At the r2SCAN+U, scaled to measurement level, CaGaInO4 (Pnma) shows an energy of Mn²⁺'s emission from r2SCAN+U of 2.20 eV.
At the r2SCAN+U, scaled to measurement level, Ca3Mg3Te2O12 (R3) shows an energy of Mn²⁺'s emission from r2SCAN+U of 1.80 eV.
At the r2SCAN+U, scaled to measurement level, Sr2CaF6 (I4/mmm) shows an energy of Mn²⁺'s emission from r2SCAN+U of 2.39 eV.
At the r2SCAN+U, scaled to measurement level, CaGa2O4 (Pna21) shows an energy of Mn²⁺'s emission from r2SCAN+U of 2.19 eV.
According to r2SCAN+U, scaled to measurement, clinopyroxene CaMgO6Si2 has an energy of Mn²⁺'s emission from r2SCAN+U of 1.82 eV.
At the r2SCAN+U, scaled to measurement level, Sr2MgTeO6 (C2/m) (ion: Mn2+) shows an energy of Mn²⁺'s emission from r2SCAN+U of 2.07 eV.
According to r2SCAN+U, scaled to measurement, Be2Cl6Mg (Fdd2) has an energy of Mn²⁺'s emission from r2SCAN+U of 1.96 eV.
According to r2SCAN+U, scaled to measurement, F4MgZn (Cmcm) has an energy of Mn²⁺'s emission from r2SCAN+U of 2.21 eV.
According to r2SCAN+U, scaled to measurement, MgO8Si2Sr3 (C2/c) has an energy of Mn²⁺'s emission from r2SCAN+U of 1.82 eV.
At the r2SCAN+U, scaled to measurement level, Ca2Ge3O8 (C2/m) (ion: Mn2+) shows an energy of Mn²⁺'s emission from r2SCAN+U of 2.05 eV.
According to r2SCAN+U, scaled to measurement, BeLiMgScSe5Zn (P1) (ion: Mn2+) has an energy of Mn²⁺'s emission from r2SCAN+U of 1.78 eV.
At the r2SCAN+U, scaled to measurement level, CdO6Sr2W (P21/c) shows an energy of Mn²⁺'s emission from r2SCAN+U of 1.81 eV.